DFT results

r²SCAN run on MgAg₆Ga₂ (C2/m) finished: reflectance at 450 nm = 67 %, reflectance at 550 nm = 71 %, reflectance at 633 nm = 74 %, reflectance at 650 nm = 75 %